Formula & Symmetry & lab value & Method & Remark & GH [GPa] & Polycrystalline Young's modulus (Hill) [GPa] & Elastic constant C11 [GPa] & Elastic constant C12 [GPa] & Elastic constant C13 [GPa] \\
\hline
GaN & P-6m2 & GaN (P63mc): shear modulus = 118 GPa, Young's modulus = 308 GPa (single crystal) & LDA & doubtful: it relaxed to a cell whose proportions differ from the given one's by over 8% & 45.64 & 121.2 & 439.6 & 310.0 & 41.07 \\